the gas-phase reaction Ge(GeH3)Cl3 → GeCl3 + GeH3 by a collision-limit estimate on ωB97M-V//PBE0-D3(BJ) (remark: not checked against measurements) → upper-bound log10 k(p→∞) at 200 °C, with k in s⁻¹ -11.5, upper-bound log10 k(p→∞) at 300 °C, with k in s⁻¹ -6.2, upper-bound log10 k(p→∞) at 400 °C, with k in s⁻¹ -2.6
germanium (Ge), (Se_Ge + Vac_Ge) complex, in the lowest form on its migration path by r²SCAN (remark: this method missed its lab check) → defect relaxation volume in charge state -2 at E_F = E_VBM -11.0 Å3, V_rel (q = -2, E_F = CBM) -25.9 Å3
Sb_Te point defect in suspended monolayer 2H-MoTe2 by HSE06 (remark: the spin is unsure; such sites, shapes and spins missed their lab check) → M_tot (spin only, q = +1) 2 Bohr magnetons
single gas-phase pair of neutral Mg and Kr atoms, lowest electronic state found, head-on collision, by centre-of-mass energy by scalar-relativistic CCSD(T) (remark: not checked against measurements) → r_min(E = 1 eV) 2.455 Å, r_min(E = 3 eV) 2.016 Å, r_min(E = 10 eV) 1.634 Å, r_min(E = 30 eV) 1.317 Å, r_min(E = 100 eV) 0.964 Å, r_min(E = 300 eV) 0.708 Å
gaseous TeOF, name: fluorooxotellurium by CCSD(T)//ωB97X-D3(BJ) (remark: not checked against measurements) → vertical ionization potential 9.25 eV, adiabatic ionization energy (AIE) 9.25 eV, vertical first electron affinity 1.77 eV, vertical detachment energy of the anion 2.06 eV
substrate-free HfO2 film 5 cation layers thick, cut parallel to the (101) plane of the tetragonal P42/nmc crystal, indexed on a 3.6 × 3.6 × 5.2 Å cell, with 1 NH3 taken up on each face per 45 Å² cell by r2SCAN+rVV10 (remark: the same calculation in HSE06 missed its lab check; it may have no barrier to the lower form; sensitive to the arrangement of H; only metastable; the k-mesh can miss a band edge) → depth of the bulk valence band maximum below the average of the two surface vacuum levels 6.29 eV
model structure 4 for the SiO2-on-Si(001) system, O dangling bond (backed by one Si) (charge -1; 7.5 Å into the amorphous SiO2 from the interface; nearest its centre are O at 0.0 Å, Si at 1.5 Å and O at 2.7 Å) in a stack by PBEsol on HSE06 geometries (remark: atoms' shifts narrowly missed their lab check; one small model of the interface) → initial-state O 1s BE with the defect minus that without it, for one atom 4.0 Å from the defect center -0.58 eV, initial-state contribution to the defect-induced Si 2p binding-energy shift ΔE_B of an individual atom 4.1 Å from the defect center (algebraically lower of 2 distinct shifts at that distance) -0.87 eV, defect-induced Si 2p core-level binding energy shift (initial-state approximation, single atom at 4.1 Å from the defect centre, higher-valued of 2 groups there) -0.52 eV
InGaZnO4 quenched into the amorphous state at 270 K ps⁻¹, O atom (bonded to 4 Zn; 3.07 Å from the defect) at interstitial H (charge -1; as H on metal; nearest metals Zn at 1.6 Å, Zn at 2.0 Å, In at 2.7 Å, Ga at 2.8 Å and Zn at 3.1 Å) by LAK on r2SCAN geometries (remark: such values missed their lab check; a learned potential made the glass; usually not the lowest form at this charge; includes a lasting rearrangement of the glass) → ¹⁷O quadrupolar coupling constant C_Q -2.48 MHz
the reaction BCl2* → BCl* + Cl* on Rh(211) by r2SCAN+rVV10//rev-vdW-DF2 (remark: not checked against measurements; the slab's lower magnetic state isn't used) → ΔE_r (each adsorbed species calculated separately) -1.35 eV
the gas-phase dissociative electron attachment e⁻ + BiF → Bi + F⁻ by CCSD(T)//ωB97X-D3(BJ) (remark: not checked against measurements) → reaction threshold energy from thermochemistry at 0 K 0.51 eV
a free-standing (111) film of 5 cation layers cut from non-polar orthorhombic (Pbcn) Hf0.5Zr0.5O2, indexed on a 4.9 × 5.7 × 5.2 Å cell, Hf and Zr in alternate planes, at +1.5% biaxial strain, bare by r2SCAN+rVV10 (remark: not checked against measurements) → ⟨M–O⟩ bond length of 2-coordinated O at the higher-vacuum-level termination 1.98 Å, avg. O Bader charge (bound to 2 cations, higher-E_vac face) -1.26 e, ⟨M–O⟩ bond length of 3-coordinated O at the higher-vacuum-level termination 2.15 Å, avg. O Bader charge (bound to 3 cations, higher-E_vac face) -1.36 e
A-type lanthanum oxide, Ti_i by r²SCAN (remark: this charge state isn't settled) → nearest-neighbor Ti-O distance (charge state +4) 1.80 Å, nearest-neighbor Ti-O distance (charge state +2) 2.22 Å, nearest-neighbor Ti-O distance (charge state +1) 2.29 Å, nearest-neighbor Ti-O distance (charge state -1) 2.24 Å, nearest-neighbor Ti-O distance (charge state -2) 2.23 Å